Calculated properties

We ran binary-encounter-Bethe (BEB) theory on G0W0 levels//ωB97X-D3(BJ) on gaseous ZnEt(SH) (name: ethyl(sulfanyl)zinc) (remark: not checked against measurements) and found that its electron energy at the ionization cross section maximum is 72 eV.
We ran RPBE ΔSCF on r2SCAN+rVV10 geometries on a surface W atom (bonded to 10 W, and to F of the adsorbate; 1.2 Å below the adsorbate-free surface's top heavy atom) beside reacted MoF6 (split into F5Mo (on O and W) and F (on W)) on W(110)-(2×1)-O (θ = 1/2, 3-fold hollow sites) (at a coverage of 0.88/nm²) (remark: its lab check passed, but had no case like this; other products may be lower) and found that its binding energy of the W 4f7/2 photoemission line (zero at the Fermi level, calibrated using one measured line) is 31.31 eV and its W 4f7/2 BE shift from the substrate signal is -0.08 eV.
We ran r2SCAN with HSE06 band edges on Ir on Zn's site in Zn4SeS3 (space group P-43m) (an ordered alloy, in the growth that favours it most, with chemical potentials relative to the elements of 0 eV for Ir and -1.08 eV for Zn) (remark: not checked against measurements) and found that its defect formation enthalpy with the Fermi energy at midgap is 2.54 eV.
When interstitially incorporated H close to where an amorphous SiO2 film meets a single layer of MoS2 (depth 0.4 Å in 1L-MoS2 (from interface 1), 1 O neighbours at q = +1, 1 S neighbours at q = -1) is calculated with HISS (remark: one site in one model; includes a wider rearrangement of the stack; its depth differs with its charge; the same calculation in HSE06 missed its lab check), the spacing of the (q/q−1) and (q+1/q) charge transition levels, U_eff = ε(q/q−1) − ε(q+1/q), at q = 0 is 0.15 eV.
When the O interstitial near the SiO2/4H-SiC(11-20) interface (a-SiO2, 1.7 Å from interface 1, bonding 1 O + 1 Si (charge 0) / 2 Si (charge -2)) is calculated with HSE06 (remark: one site in one model; shallow levels aren't counted; its rebonding leaves an atom further out short of a bond; its depth differs with its charge), the trap charge state in equilibrium with E_F at E_v of 4H-SiC is 0.00 e and the most stable charge state when E_F lies at the CBM of 4H-SiC is -2 e.
We ran r2SCAN on an extra cobalt atom in a bond-switched, ordinary-density glassy SiO2 model (q = +1, mean over supercells) (remark: the glass is a bond-switching model) and found that its Q_Bader(Co) at the saddle point of the migration path is 0.80 e, its total magnetic moment at the transition state of migration is 2 μ_B, its d_min(Co–X), X = any atom, migration saddle point is 1.97 Å and its distortion energy of the amorphous matrix at the saddle point for migration is 0.70 eV.
When an atomic N adsorbate on Ge(110) capped with one H per top Ge atom (coverage 0.74 per nm², reacted: NH2 (with H2 from the surface, on Ge)) is calculated with rev-vdW-DF2//r2SCAN+rVV10 (remark: not checked against measurements; other products may be lower), the energy change on reactive adsorption of the gas-phase molecule (negative if exothermic) is -5.15 eV.
We ran transition-state theory with Eckart tunneling on r2SCAN-D4//ωB97X-D3(BJ) on the gas-phase oxidative addition Pt(CH3)2(cod) + CH3CH2I → Pt(C2H5)(CH3)2(cod)I (cod: 1,5-cyclooctadiene) (remark: the same calculation in ωB97M-V missed its lab check on rates; may be far slower at low pressure; backside and radical paths weren't searched) and found that its base-10 logarithm of the limiting high-pressure rate constant k_∞ in cm³ molecule⁻¹ s⁻¹ at 100 °C is -35.8, its base-10 logarithm of the limiting high-pressure rate constant k_∞ in cm³ molecule⁻¹ s⁻¹ at 200 °C is -31.4, its base-10 logarithm of the limiting high-pressure rate constant k_∞ in cm³ molecule⁻¹ s⁻¹ at 300 °C is -28.6 and its base-10 logarithm of the limiting high-pressure rate constant k_∞ in cm³ molecule⁻¹ s⁻¹ at 400 °C is -26.5.
When a wurtzite GaN(0001) capacitor with short-circuited V(110) electrodes (8 cation planes, bcc V adopting the film's in-plane lattice, monodomain film) is calculated with spin-polarized r2SCAN+rVV10 on geometries relaxed without spin (remark: the same calculation in r2SCAN+rVV10 missed its lab check; an interface reacted; a band edge is near the Fermi level in r2SCAN+rVV10, so carriers may spill into the film; includes any change in the interface's bonding), the change in electron Schottky barrier height on polarization reversal (P away from minus toward the electrode) is -1.19 eV.
We ran LAK on r2SCAN geometries on cubic BN (F-43m) with Be on 6.25% of the B sites (5.3×10²¹ cm⁻³) (periodic array of neutral dopants, at the undoped r2SCAN lattice, no spin-orbit coupling) (remark: not checked against measurements) and found that its VBM energy of the doped crystal relative to the pristine VBM, after alignment at the host cores is 0.206 eV, its valence-band-edge spectral weight after doping is 95 %, its Be character of the VBM is 2.5 %, its shift of the conduction band minimum on doping, referenced to the host atomic cores is 0.202 eV, its Bloch spectral weight of the CB edge is 99 % and its Be contribution to the conduction band minimum is 3.1 %.
We ran HSE06 on r2SCAN geometries on an O atom (bonded to 4 In; 2.41 Å from the defect) at interstitial H (charge -1; as H on metal; nearest metals Ga at 1.8 Å, In at 2.0 Å, In at 2.7 Å, Ga at 3.2 Å and In at 3.4 Å) in amorphous In-Ga mixed oxide with a molar In-to-Ga ratio of 1:2 (remark: such values missed their lab check; a learned potential made the glass; usually not the lowest form at this charge; the sign means little, as η is near 1) and found that its ¹⁷O quadrupolar coupling constant C_Q is -2.28 MHz.
When the complex formed by a C dopant on an O site and a Mg dopant on a Zr site in m-zirconia (ground-state configuration in each charge state) is calculated with HSE06 (remark: not checked against measurements), the formation enthalpy change ΔH_f of the defect (q = +2, E_F = E_VBM) at -1.5% hydrostatic volumetric strain is 11 meV, the formation enthalpy change ΔH_f of the defect (q = +2, E_F = E_VBM) at +1.5% hydrostatic volumetric strain is -48 meV, the E_form(ε_biax = -2%) − E_form(ε_biax = 0), (001) plane, q = +2, E_F = E_V is -97 meV, the E_form(ε_biax = +2%) − E_form(ε_biax = 0), (001) plane, q = +2, E_F = E_V is -125 meV, the formation energy relative to the unstrained crystal at -1% strain under [100] uniaxial stress, charge +2, Fermi energy at the valence band edge is -6 meV and the formation energy relative to the unstrained crystal at +1% strain under [100] uniaxial stress, charge +2, Fermi energy at the valence band edge is -3 meV.
When an O atom (bonded to C and Al, and to Ga of the surface) of intact adsorbed AlMe2(OiPr) on pristine GaAs (110) facet (at a coverage of 0.74/nm²) is calculated with PBEsol ΔSCF on r2SCAN+rVV10 geometries (remark: not checked against measurements), the O 1s binding energy shift relative to O bonded to C and Al in gas-phase AlMe2(OiPr) is -0.26 eV.
We ran r2SCAN on r2SCAN+rVV10 geometries on a C atom (in C4H11GaN2; bonded to 2 H and N) of the adsorbed product of the step O-Ga(NMe2)2* + H → O-Ga(NMe2)(NMeCH2)* + H2 (earlier: Ga(NMe2)3 monomer binds at O-H and loses NMe2 as HNMe2) on α-cristobalite SiO2(101) surface with 4.9 single silanol groups per nm² (at a coverage of 0.61/nm²) (remark: the product may have lower forms) and found that its net Bader charge of the carbon atom in the ground state is 0.36 e, its QTAIM charge of C in the presence of the core hole, including the hole's charge is -0.68 e, its C atomic spin moment (ground state) is 0.30 μ_B, its C local magnetic moment (spin part, with core hole) is 0.21 μ_B and its number of electrons gained by the adsorbate on core-hole formation from Bader analysis, which overestimates the charge transfer is 0.17.
We ran HSE06 on an interstitial Ta atom in β-silicon nitride (N↑ − N↓ equivalent to 2 μB at q = +1 and 1 μB at q = 0) (remark: such energies were too low in their lab check) and found that its E_em^vert (e⁻ capture, initial q = +1) is 1.45 eV, its vertical electron photoionization energy of the defect in charge state 0 is 2.69 eV, its photon energy of vertical emission on hole capture at charge 0, if radiative is 3.08 eV and its vertical optical transition energy for hole ionization at q = +1 is 4.32 eV.
We ran harmonic transition-state theory on RPBE//rev-vdW-DF2 on the surface reaction PtF6* → PtF5* + F* over PtSi(011), Si-terminated, axes b < a < c, with a preadsorbed Cl density of 5.7 per nm² (slab area 1.58 × 10⁻¹⁴ cm² per cell) (remark: the surface itself rearranges; the layer rearranges into a higher form than its reference, and a lower one may exist; an adsorbed state may be short-lived; no saddle, as the path falls straight to the products; may be too fast, as any rise to the separated fragments isn't counted; further bonds break past the saddle) and found that its log₁₀ of the forward rate constant k_f (s⁻¹) at 200 °C is 10.7, its log₁₀ of the forward rate constant k_f (s⁻¹) at 300 °C is 11.1 and its log₁₀ of the forward rate constant k_f (s⁻¹) at 400 °C is 11.4.
We ran r2SCAN on r2SCAN+rVV10 geometries on the reaction Si-O + H2 → Si-H + H-O of one molecule with one Si-O bond in Hf2Si2O5N2 glass (1.61 Å Si–O bond, the one site taken for a low TS, attacked Si neighbours 3 O and 1 N, leaving O neighbours 1 Si and 1 Hf, 97° to the bond) (remark: barely checked against measurements; a learned potential made the glass; other bonds change too; probably about 0.2 eV too low, to judge by coupled cluster on molecules; the search is unsure in glasses with a metal; the attacked bond doesn't fully break; a higher saddle may lie on the way) and found that its barrier height ΔE‡ relative to the infinitely separated molecule and glass is 1.43 eV.
We ran r2SCAN on the complex formed by a B dopant on a Si site and a P dopant on a Si site in Si2N2O (disilicon dinitride oxide) (space group Cmc2_1) (charge 0, C1 symmetry, atom: the defect's P, with 1 O and 3 N as neighbours) and found that its on-site IFC along the stiffest principal axis (rest of the lattice fixed) is 76.3 eV/Å², its second-largest eigenvalue of the single-atom Hessian (all other atoms frozen) is 42.2 eV/Å² and its minimum principal value of the onsite force-constant tensor Φ_ii (all other atoms clamped) is 40.3 eV/Å².
We ran r2SCAN on HSE06 geometries on a Mn dopant on a Hf site in HfSiO4 (hafnium silicate) (space group I4_1/amd) (charge +2, spin 5/2, about Cs symmetry, nucleus: Mn with 6 O at 1.85 to 2.07 Å, part of the defect and with the most spin) (remark: transition-metal guests' couplings missed their lab check; the orbital term is left out, and may be large) and found that its isotropic ⁵⁵Mn HFC a_iso is -76.4 MHz and its dipolar part T of the ⁵⁵Mn hyperfine interaction (A∥ = a_iso + 2T) is 1.82 MHz.
We ran G0W0@ωB97X-D3(BJ)//ωB97X-D3(BJ) on gaseous Al(tBu)Cl2 (name: (tert-butyl)dichloroaluminium) (remark: not checked against measurements) and found that its negative of the energy of occupied level 8 relative to vacuum, counted from the highest, degenerate levels grouped is 14.1 eV, its negative of the energy of occupied level 9 relative to vacuum, counted from the highest, degenerate levels grouped is 14.7 eV, its negative of the energy of occupied level 10 relative to vacuum, counted from the highest, degenerate levels grouped is 15.4 eV, its negative of the energy of occupied level 11 relative to vacuum, counted from the highest, degenerate levels grouped is 16.2 eV, its negative of the energy of occupied level 12 relative to vacuum, counted from the highest, degenerate levels grouped is 18.4 eV and its negative of the energy of occupied level 13 relative to vacuum, counted from the highest, degenerate levels grouped is 22.6 eV.
When the band of the O-H stretch of hydrogen-bonded OH bonded to In and Zn (one mode per cell) at the reacting site after the step O-H* + O-AlMe2* → (O)2AlMe* + CH4 (earlier: AlMe3 monomer binds at O-H and loses Me as CH4) on InGaZnO4 (amorphous, surface OH: 6.9 nm⁻²) (computational cell 1.2 nm² in area) is calculated with PBEsol (remark: one small patch, and a learned potential made the glass; another conformer than in r2SCAN+rVV10; the product may have lower forms), the mean internuclear distance r of the bonds taking part in the stretch is 0.990 Å.
We ran rev-vdW-DF2 on an ordered monolayer of the sulfonic acid C6H6O3S (R-SO3H → RSO3* + ½ H2, R = phenyl) on adsorbate-free Au(111) surface (areal density 3.92 nm⁻², 2-molecule supercell) (remark: this kind of calculation missed its lab check; such tilts were far too large; without the herringbone reconstruction) and found that its mean chain tilt from the substrate normal is 1 deg.
When a Si vacancy near the interface of Si2N2O on Si(001) (0.9 Å into the Si from interface 1, at a site bonded to 2 N + 2 Si) is calculated with r2SCAN (remark: one site in one model; a nearby site is lower; a lower state of another sort isn't counted; includes a wider rearrangement of the stack; the carrier is trapped on other atoms nearby; its rebonding leaves an atom further out short of a bond; the same calculation in HSE06 missed its lab check), the Fermi energy relative to the Si VBM at which charge states +1 and 0 are equally stable is 0.19 eV and the Fermi energy relative to the Si VBM at which charge states 0 and -1 are equally stable is 0.67 eV.
When an O atom (neighbours In at 2.06 Å (which has 6 O), In at 2.07 Å (6 O), In at 2.14 Å (4 O); 3.14 Å from the defect) at an O vacancy with one H 3.4 Å away (charge 0; as H on metal; the missing O was bonded to 2 In and 1 Ga; the metals nearest to the vacant site are In at 2.0 Å, In at 2.1 Å, In at 3.4 Å, In at 3.5 Å and In at 3.7 Å) in amorphous In-Ga oxide (In:Ga = 3:1) is calculated with LAK on r2SCAN geometries (remark: not checked against measurements; a learned potential made the glass; this form is never the stable one in HSE06), the ¹⁷O a_iso is -61.1 MHz, the principal ¹⁷O HFCC (smallest in magnitude) is -46.6 MHz, the intermediate-magnitude principal component of the oxygen-17 hyperfine interaction is -47.0 MHz and the ¹⁷O hyperfine coupling A_zz (largest-magnitude principal value) is -89.8 MHz.
We ran r2SCAN ΔSCF on r2SCAN+rVV10 geometries on a C atom (in C2H6N; bonded to 3 H and N; C-N 1.47 Å) of reacted Ta(NMe2)5 (split into C8H24N4Ta (on Mo and O) and C2H6N (on Mo)) on Mo(110), with half a layer of O in threefold hollows (2×1) (coverage 0.89 per nm²) (remark: not checked against measurements; other products may be lower) and found that its C 1s binding energy plus the adsorbate-free surface's work function, minus the 1s binding energy of C bonded to 3 H and N in gas-phase Ta(NMe2)5 is -0.36 eV.
We ran RPBE//rev-vdW-DF2 on the reaction Hf(MeCp)(CH3)* → Hf(CH3)* + (MeCp)* on Hf/N-terminated HfN(100) (remark: this method puts whole depositions too far uphill) and found that its reaction energy with each species adsorbed separately is 1.58 eV.
We ran DD-r2SCAN on the complex formed by a Mg dopant on an In site and a Sn dopant on an In site in bixbyite indium oxide (space group Ia-3) (ground-state configuration in each charge state) (remark: not checked against measurements) and found that its charge-state transition level (0/+) referenced to the VBM is 1.01 eV, its shift per unit pressure of the (+1/0) defect level measured from the valence band edge, E_T − E_V is -7 meV/GPa and its pressure coefficient of the (+1/0) transition level relative to the conduction band, as depth below the CBM is 42 meV/GPa.
When an undercoordinated Si atom with one dangling bond and one bond each to Ge, O and Si in the vicinity of the interface of SiO2 with strained Si0.5Ge0.5(001) lattice-matched to Si (0.7 Å into the Si0.5Ge0.5 from interface 2, total charge 0, reaction: Si-H + H′2 → Si-H′ + HH′) is calculated with HISS (remark: one path at one site in one model; the products have a lower arrangement; the same calculation in HSE06 missed its lab check), the relative energy of the final state (zero = neutral passivated site alone + H2 gas) is 0.85 eV.
When an H atom (neighbours In at 1.80 Å (which has 5 O), In at 1.92 Å (5 O); nearest O at 2.56 and 2.63 Å) at interstitial H (charge -1; as H on metal; nearest metals In at 1.8 Å, In at 1.9 Å, Zn at 2.9 Å, In at 3.0 Å and In at 3.2 Å) in amorphous In-Zn mixed oxide with a molar In-to-Zn ratio of 2:1 is calculated with r2SCAN (remark: such values missed their lab check, which had only other elements; a learned potential made the glass; usually not the lowest form at this charge), the electric quadrupole coupling constant C_Q of the ²H nucleus is 0.072 MHz and the electric-field-gradient (EFG) asymmetry η is 0.11.
We ran HSE06 (relaxed in HSE06) on O_i in a-In-Ga-Zn-O (In:Ga:Zn = 2:1:2) (at a site where it rests at charge 0 as a peroxide ion, with O bonded to Zn at 1.99 Å, Zn at 2.05 Å, and O bonded to Ga at 2.10 Å, In at 2.24 Å, Zn at 2.25 Å) (remark: a learned potential made the glass; not checked against measurements, and a related check on crystals missed; one site in one model) and found that its correlation energy U is -0.88 eV.
When the reaction Rh(C2H4)2(Cp)* → Rh(C2H4)2* + (Cp)* on Rh(111) precovered with 1.3 (Cp) per nm² (1.57 nm² cell) is calculated with optB88-vdW//rev-vdW-DF2 (remark: the same calculation in rev-vdW-DF2 missed its lab check on clean surfaces' barriers; the path may rise further; any barrier to entering the layer is left out; only an estimate, as no saddle converged), the saddle-point energy with respect to the gaseous reactant is -0.65 eV.
When Si_Ta substitutional defect in amorphous Ta40W35Si25 (site-averaged) is calculated with r2SCAN (remark: not checked against measurements; a learned potential made the glass; some hops differ from the host atom's; only 2 sites gave a value; sites were chosen for an easy hop of the host's atom), the impurity–vacancy binding energy with a neighboring V_Ta (positive values mean attraction) is -0.05 eV and the ΔQ relative to Ta self-diffusion (ΔE_m − E_b, vacancy mechanism, E_b > 0 for attraction) is -0.70 eV.